Calculated properties

LDA gives Ni4PtFeMn2 (Pmm2, #25) a density of states N(E) averaged over approximately EF ± 0.2 eV of 1.272 states/eV per atom, a spin polarization around the Fermi energy of 23.99 % and a largest on-site spin moment of 3.033 μB. AM05 predicts that Si5C3 (Pm, #6) (uniaxial strain ε = +2% along [100]) has a density of states N(E) averaged over approximately EF ± 0.2 eV of 0.142 states/eV per atom. GGA-PBE predicts that bcc molybdenum has a density of states N(E) averaged over approximately EF ± 0.2 eV of 0.637 states/eV per atom, an average electron speed at the Fermi level of 7.687 10⁵ m/s, a G_Hill of 117.8 GPa, a modulus of elasticity (Hill average) of 306.7 GPa, an elastic stiffness c11 of 455.2 GPa and an elastic stiffness c12 of 159.5 GPa. Experiment gives it a shear modulus of 125 GPa (bcc, polycrystal), a Young's modulus of 330 GPa (bcc), a C11 of 463 GPa (bcc, single crystal, 300 K) and a C12 of 173 GPa (bcc). GGA-PBE gives Ti4AlC2Sn (P-6m2) a density of states N(E) averaged over approximately EF ± 0.2 eV of 0.365 states/eV per atom. SCAN predicts that FeSbS2Te2 (P-6m2, #187) has a density of states N(E) averaged over approximately EF ± 0.2 eV of 0.571 states/eV per atom, a spin polarization around the Fermi energy of 8.98 % and a largest on-site spin moment of 2.197 μB. r²SCAN gives RhPt (R-3m) a density of states N(E) averaged over approximately EF ± 0.2 eV of 1.634 states/eV per atom and an average electron speed at the Fermi level of 4.373 10⁵ m/s. GGA-PBE predicts that InLi4Ge (P-6m2, #187) has a density of states N(E) averaged over approximately EF ± 0.2 eV of 0.324 states/eV per atom. LDA predicts that rock-salt lutetium(III) nitride (+1.6% (001) biaxial strain, out-of-plane dimension fixed) has a density of states N(E) averaged over approximately EF ± 0.2 eV of 0.044 states/eV per atom, a strain energy of 9.066 meV per atom and an average in-plane stress (σxx + σyy)/2 (tensile > 0) of 7.478 GPa. GGA-PBEsol predicts that ZnNi4Mn2Ge (C2/m, #12) (uniaxial strain ε = -2.4% along [001]) has a density of states N(E) averaged over approximately EF ± 0.2 eV of 0.450 states/eV per atom, a spin polarization around the Fermi energy of 6.66 %, a largest on-site spin moment of 3.199 μB, a strain energy of 2.369 meV per atom and a σ_uniaxial (tensile > 0) of -2.696 GPa. GGA-PBE gives Ca2Hg2AsSb (P4mm, #99) a density of states N(E) averaged over approximately EF ± 0.2 eV of 0.135 states/eV per atom. GGA-PBEsol predicts that Sc2Lu2Si3 (P-6m2, #187) has a density of states N(E) averaged over approximately EF ± 0.2 eV of 0.760 states/eV per atom. GGA-PBE predicts that Ni3Fe (R-3m) (-1.2% uniaxial strain along [0001]) has a density of states N(E) averaged over approximately EF ± 0.2 eV of 1.188 states/eV per atom, an average electron speed at the Fermi level of 2.745 10⁵ m/s, a spin polarization around the Fermi energy of -65.06 % and a largest on-site spin moment of 2.439 μB. When unstrained Ni3Fe (Cu3Au type, Pm-3m) is measured, the ordered moment is 2.97 μB (for Fe, ordered, neutron diffraction).